Calculations on the decomposition of Si2H6* to SiH3SiH2* + H* over silicon-terminated tetragonal MoSi2(112) with preadsorbed oxygen (12.1 atoms/nm²) (slab area 1.24 × 10⁻¹⁴ cm² per cell) with harmonic transition-state theory on rev-vdW-DF2 (remark: this method missed its lab check on clean surfaces' barriers; the surface itself rearranges; the layer has a lower arrangement that the search missed; may include a further rebuilding of the surface) yield a log10 of the forward rate coefficient in s⁻¹ at 200 °C of 0.8, a log10 of the forward rate coefficient in s⁻¹ at 300 °C of 2.9, a log10 of the forward rate coefficient in s⁻¹ at 400 °C of 4.4 and a log10 k_b (s⁻¹ per site, unit coverages) at 300 °C of 2.1.
With harmonic transition-state theory on optB88-vdW//rev-vdW-DF2, we obtain for the surface step AlH2(N(CH3)3)* → AlH2* + N(CH3)3* on the Al/Co-terminated CoAl(110) surface (remark: the same calculation in rev-vdW-DF2 missed its lab check on barriers) a log10 of the forward rate coefficient in s⁻¹ at 200 °C of 6.9, a log10 of the forward rate coefficient in s⁻¹ at 300 °C of 8.0, a log10 of the forward rate coefficient in s⁻¹ at 400 °C of 8.8 and a log10 k_b (s⁻¹ per site, unit coverages) at 300 °C of 9.3.
Calculations on ZnF2* dissociation to ZnF* + F* at the (111) surface of rhodium with harmonic transition-state theory on rev-vdW-DF2 (remark: this method missed its lab check on barriers) yield a log10 of the forward rate coefficient in s⁻¹ at 200 °C of 11.3, a log10 of the forward rate coefficient in s⁻¹ at 300 °C of 11.6, a log10 of the forward rate coefficient in s⁻¹ at 400 °C of 11.8, a log10 k_b (s⁻¹ per site, unit coverages) at 300 °C of 11.1 and a log10 of the reactive sticking coefficient at 300 °C of 0.0.
With harmonic transition-state theory on RPBE//rev-vdW-DF2, we obtain for SiCl3* dissociation to SiCl2* + Cl* at the (111) surface of copper a log10 of the forward rate coefficient in s⁻¹ at 200 °C of 9.0, a log10 of the forward rate coefficient in s⁻¹ at 300 °C of 9.7, a log10 of the forward rate coefficient in s⁻¹ at 400 °C of 10.2 and a log10 k_b (s⁻¹ per site, unit coverages) at 300 °C of 9.9.